At the r²SCAN+D3 level, BaV6O11 (P63/mmc) shows a magnetic moment per atom of 0.6 μB per atom.

At the vdW-DF2 level, D022 VAl3 (I4/mmm) shows a magnetic moment per atom of 0.0 μB per atom.